| compound | symmetry | case | method | RPA energy of atop CO relative to its most stable non-atop site [eV] |
|---|---|---|---|---|
| Zr₃CuGa₃ | C2/m, #12 | (001) slab | the study of adsorption in the RPA (on RPBE's orbitals and structures) | 0.26 |